First-principles data

With r2SCAN, we obtain for intermetallic Y₂PtGa₈ (space group P4/mmm, #123) a plasma frequency ωp of 5.30 eV, an rms electron group velocity at EF of 7.80 ×10⁵ m/s, a resistivity–mean free path product (ρλ) of 14.4 ×10⁻¹⁶ Ω m², a minimum plasma frequency of 3.71 eV, a largest principal plasma frequency of 5.94 eV and a best-axis ρλ of 11.8 ×10⁻¹⁶ Ω m².
Calculations on intermetallic La₂MgPd₃Al₄ (space group P4̄m2, #115) with r2SCAN yield an electron occupation of the 3p subshell per aluminum atom of 2.2 and a normalized first moment of the occupied Al 3p projected density of states about EF of -2.29 eV.
With r2SCAN, we obtain for sodium yttrium uranium sulfide (Na₃Y₃US₈) (space group R3̄m, #166) a hole effective mass in the ab plane of 18 m0.
With r2SCAN, we obtain for Ba2LaTaO6 (space group P21/c) an average QTAIM atomic volume of Ba of 23.7 Å³, an average QTAIM atomic volume of La of 17.8 Å³, an average QTAIM atomic volume of Ta of 9.0 Å³ and an average QTAIM atomic volume of O of 14.6 Å³.
Calculations on La₂OS₂ (space group P2₁/c, #14) with r2SCAN yield an electron occupation of the 3p subshell per sulfur atom of 4.7 and a barycentre of the filled part of the S 3p band referenced to the valence band edge Ev of -1.42 eV.
With r2SCAN, we obtain for intermetallic La₃PdIn₅ (space group P6̄2m, #189) an avg. Bader charge (La) of 1.37 e, an avg. Bader charge (Pd) of -1.10 e and an avg. Bader charge (In) of -0.60 e.
With r2SCAN+U, we obtain for Gd3Cu2CmO8 (space group P4mm) a largest spin magnetic moment in an atom-centered sphere of 6.85 Bohr magnetons.
With r2SCAN, we obtain for yttrium ruthenium zinc carbide (Y₂Ru₂Zn₂C) (space group C2/m, #12) a CIE L* of 78, a colour parameter a* of -1, a CIE b* of 0.00 and a C* value in CIELAB color space of 1.